Simulation summary

Y6GaSn2 (P-62m), neutral Sn vacancy, 27-atom cell by hybrid DFT (HSE06) => D(E) averaged from about 0.4 eV below to about 0.4 eV above EF 0.974 states/eV per atom
PdNi3GeSi (No. 156), gold-on-palladium substitution (AuPd), substituted fraction x = 1/6 by N12 => D(E) averaged from about 0.4 eV below to about 0.4 eV above EF 0.490 states/eV per atom
Zr3RhCu2Al3 (No. 189) by DFT (r2SCAN) (remark: doubtful: the average over energy may be far from the value at the Fermi level itself, and can even change the other way) => D(E) averaged from about 0.4 eV below to about 0.4 eV above EF 0.683 states/eV per atom
TaSe2 (R-3m) by HSE06+D3(BJ) => D(E) averaged from about 0.4 eV below to about 0.4 eV above EF 0.382 states/eV per atom
Fe3Co7 (No. 187), zinc-on-cobalt substitution (ZnCo) (site 1 of 4), 14.3% Zn doping by DFT (r2SCAN) => D(E) averaged from about 0.4 eV below to about 0.4 eV above EF 0.860 states/eV per atom, spin polarization near EF -67.58 %, net μ_spin per cell 18.16 Bohr magnetons, maximum spin magnetic moment on a single atom 2.730 Bohr magnetons
MgRh2Al (No. 123), cadmium-on-magnesium substitution (CdMg), substituted fraction x = 1/8 by r²SCAN+SOC => D(E) averaged from about 0.4 eV below to about 0.4 eV above EF 0.298 states/eV per atom
Pt5SSe8Te (No. 156), neutral platinum vacancy (VPt) (site 5 of 5), 45 atoms/cell by r²SCAN+D3(BJ) => D(E) averaged from about 0.4 eV below to about 0.4 eV above EF 0.264 states/eV per atom
Ti2Ag2Cu2AlGa (No. 115) by TM (remark: doubtful: the cells may differ in a second way, such as a distortion that only some of them made, so their differences needn't come from the stated change) => D(E) averaged from about 0.4 eV below to about 0.4 eV above EF 0.548 states/eV per atom
Hf4CuGaC2 (No. 187), lithium-on-copper substitution (LiCu), substituted fraction x = 1/4 by DFT-PBEsol => D(E) averaged from about 0.4 eV below to about 0.4 eV above EF 0.509 states/eV per atom
Sc3CuZn3Si2 (P31m) by DFT-PBEsol => D(E) averaged from about 0.4 eV below to about 0.4 eV above EF 0.316 states/eV per atom
Pt3Cu2 (No. 12) by HISS (remark: doubtful: the k-mesh, or the interpolation on it, may be too coarse) => D(E) averaged from about 0.4 eV below to about 0.4 eV above EF 0.515 states/eV per atom
ScAuIn5 (No. 123) by DFT-PBEsol => D(E) averaged from about 0.4 eV below to about 0.4 eV above EF 0.451 states/eV per atom
Ge2Si2C (No. 8) by HISS => D(E) averaged from about 0.4 eV below to about 0.4 eV above EF 0.007 states/eV per atom
Hf3Ta4C7 (No. 2) by r²SCAN+rVV10 => D(E) averaged from about 0.4 eV below to about 0.4 eV above EF 0.255 states/eV per atom
L21 TaCo2Al, tungsten-on-cobalt substitution (WCo), substituted fraction x = 1/16 by DFT-PBEsol => D(E) averaged from about 0.4 eV below to about 0.4 eV above EF 0.570 states/eV per atom, spin polarization near EF 7.84 %, net μ_spin per cell 12.54 Bohr magnetons, maximum spin magnetic moment on a single atom 1.014 Bohr magnetons
IrNi3Ge2 (No. 26), aluminum-on-germanium substitution (AlGe) (next to 4 Ir and 5 Ni), substituted fraction x = 1/8 by r²SCAN+rVV10 => D(E) averaged from about 0.4 eV below to about 0.4 eV above EF 0.454 states/eV per atom
Ru3PtAl4 (No. 47) by r²SCAN+D3(BJ)-ATM+SOC => D(E) averaged from about 0.4 eV below to about 0.4 eV above EF 0.499 states/eV per atom
Sr2PtAl (No. 160) by HISS => D(E) averaged from about 0.4 eV below to about 0.4 eV above EF 0.654 states/eV per atom
Sr4SbTe3 (No. 221), lead-on-antimony substitution (PbSb), substituted fraction x = 1/4 by BEEF-vdW => D(E) averaged from about 0.4 eV below to about 0.4 eV above EF 0.501 states/eV per atom
ordered Sn0.25Ge0.75 (No. 5) by hybrid DFT (HSE06) => D(E) averaged from about 0.4 eV below to about 0.4 eV above EF 0.023 states/eV per atom
MoNbAs3 (No. 12), germanium-on-arsenic substitution (GeAs) (next to 3 Mo and 1 Nb), substituted fraction x = 1/18 by r²SCAN+SOC => D(E) averaged from about 0.4 eV below to about 0.4 eV above EF 0.444 states/eV per atom
Y3ZrRh4 (No. 123), strontium-on-yttrium substitution (SrY) (14-fold site), substituted fraction x = 1/12 by DFT (r2SCAN) => D(E) averaged from about 0.4 eV below to about 0.4 eV above EF 0.520 states/eV per atom
Y6Pd3In22Sn2 (P2), far pair by DFT (LDA) => D(E) averaged from about 0.4 eV below to about 0.4 eV above EF 0.417 states/eV per atom
Sr6Au9Ag3Al10Cd2 (No. 3), far configuration by DFT-PBEsol => D(E) averaged from about 0.4 eV below to about 0.4 eV above EF 0.470 states/eV per atom
trigonal BaSi2 (P-3m1), Ta substituting for Ba, 11.1% Ta by hybrid DFT (HSE06) => D(E) averaged from about 0.4 eV below to about 0.4 eV above EF 0.304 states/eV per atom
CaCu8Zn4 (No. 12) by DFT (r2SCAN) => D(E) averaged from about 0.4 eV below to about 0.4 eV above EF 0.338 states/eV per atom
MoRu2Ni2 (No. 107) by r²SCAN+rVV10 => D(E) averaged from about 0.4 eV below to about 0.4 eV above EF 1.176 states/eV per atom
Ca2La3Sn3 (No. 193) by DFT (LDA) => D(E) averaged from about 0.4 eV below to about 0.4 eV above EF 0.596 states/eV per atom
TiMo3S6Se2 (No. 6) by HSE06+D3(BJ) => D(E) averaged from about 0.4 eV below to about 0.4 eV above EF 0.200 states/eV per atom
Ba2UCoS6 (No. 225), neutral uranium vacancy (VU), 40 atoms/cell by AM05 => D(E) averaged from about 0.4 eV below to about 0.4 eV above EF 0.734 states/eV per atom, net μ_spin per cell 0.010 Bohr magnetons, maximum spin magnetic moment on a single atom 0.001 Bohr magnetons
L12 Pt3In, arsenic-on-indium substitution (AsIn), substituted fraction x = 1/8 by DFT (r2SCAN) => D(E) averaged from about 0.4 eV below to about 0.4 eV above EF 0.614 states/eV per atom
NiBiTe (No. 156), phosphorus-on-bismuth substitution (PBi), substituted fraction x = 1/9 by DFT-PBEsol => D(E) averaged from about 0.4 eV below to about 0.4 eV above EF 0.474 states/eV per atom